Within r2SCAN, a Ga atom (bonded to 4 O; 3.30 Å from the defect) at an O vacancy holding one H (charge -1; as H on metal; the missing O was bonded to 2 In and 1 Zn; nearest metals Zn at 1.8 Å, In at 2.3 Å, In at 2.3 Å, Ga at 3.2 Å and Ga at 3.7 Å) in amorphous InGaZnO4 of low density (4.75 g/cm³) (remark: not checked against measurements; a learned potential made the glass; metals trap two of the electrons, and in HSE06 such forms are almost never as stable as charge +1; without the cell's charged background, about 0.2 eV higher per unit of positive charge; with the core hole its sign may differ) is found to have an initial-state Ga 1s core-level shift (CLS) from the mean Ga binding energy in the defect-free film of 0.01 eV and an initial-state Ga 1s core-level shift (CLS) from the same atom's binding energy in the pristine structure of -0.03 eV.